Simulation summary

## Sc2AgGe2 (P4/mbm)
r²SCAN results
avg. Bader vol. (Sc): 11.9 Å3
avg. Bader vol. (Ag): 23.4 Å3
avg. Bader vol. (Ge): 23.2 Å3

## tetragonal CaAgZn$_{3}$ (I4mm)
r²SCAN results
avg. Bader vol. (Ca): 14.7 Å3
avg. Bader vol. (Ag): 25.6 Å3
avg. Bader vol. (Zn): 18.9 Å3

## tetragonal TiTa$_{2}$Si$_{2}$ (P4/mbm)
r²SCAN results
avg. Bader vol. (Ti): 10.6 Å3
avg. Bader vol. (Ta): 16.0 Å3
avg. Bader vol. (Si): 17.0 Å3

## Sr2Pt2Si (C2/c)
r²SCAN results
avg. Bader vol. (Sr): 19.0 Å3
avg. Bader vol. (Pt): 28.4 Å3
avg. Bader vol. (Si): 20.4 Å3